Within PBEsol on r2SCAN+rVV10 geometries, a T-phase (P42/nmc) HfO2 (101) film with 6 layers of metal ions and vacuum on both sides (indexed on a 3.6 × 3.6 × 5.2 Å cell, bare, doped with 1 Zr for Hf per 45 Å² cell, dopants in the second cation layer) (remark: not checked against measurements; the doped film is only metastable) is found to have a solution energy (taking up monoclinic ZrO2 and giving off monoclinic HfO2) of -0.045 eV per Zr and a Δ(E_vac,near − E_vac,far) on doping (faces near to and far from the dopants) of 0.00 eV.